compound, symmetry, case, measured, theory, formation energy [eV per atom]
MgSiO3, P-1, -, "MgSiO3 (enstatite (α1), Pbca): formation enthalpy -1550 kJ/mol, or -3.213 eV/atom (298 K)", r2SCAN, -3.05
Au3IrOF4, P-1, -, -, r2SCAN, -0.88
Sn3Se5, Pnma, -, -, r²SCAN+rVV10, -0.42
calcium zirconium selenide, "P21/m, no. 11", -, -, r2SCAN, -1.82
Be4Si2BPN8, "P1, no. 1", -, -, r2SCAN, -1.27
VO(OH), Pmn21, -, -, r2SCAN, -2.04
Mg2Fe2Se5, "C2/m, no. 12", -, -, r2SCAN, -0.79
Sr3WCr2MnCu2, "P3m1, no. 156", -, -, r2SCAN, 0.49
SrSn6, "R-3m, no. 166", -, -, r²SCAN+rVV10, -0.23
molybdenum dinitride, "R3m, no. 160", -, -, r2SCAN, 0.37
YInW2N6, "P21/c, no. 14", -, -, r2SCAN, -0.71
Hf4Pd, "I4/mmm, no. 139", -, -, PBEsol, -0.28
BaZr4Si2, "Pbcm, no. 57", -, -, r2SCAN, -0.62
Si3O5NH, "Fmm2, no. 42", -, -, r²SCAN+rVV10, -2.46
PbTi11N11, P4/nmm, no spin, -, r2SCAN, -1.79
Ca2Cu2Te3, "C2/m, no. 12", -, -, r2SCAN, -1.10